Hf$_{4}$Te$_{7}$S (P3m1, no. 156) | TM (remark: doubtful: it includes the strain energy of another functional's geometry) | ΔE$_{mix}$ vs. P$\bar{3}$m1 HfS$_{2}$ and P$\bar{3}$m1 HfTe$_{2}$ 9.309 meV/atom
Hf4Te5S3 (Cm) | r²SCAN+D3(BJ) | ΔE$_{mix}$ vs. P$\bar{3}$m1 HfS$_{2}$ and P$\bar{3}$m1 HfTe$_{2}$ 24.81 meV/atom
Hf$_{2}$TeS$_{3}$ (P$\bar{3}$m1, no. 164) | HISS (remark: doubtful: it includes the strain energy of another functional's geometry) | ΔE$_{mix}$ vs. P$\bar{3}$m1 HfS$_{2}$ and P$\bar{3}$m1 HfTe$_{2}$ 17.04 meV/atom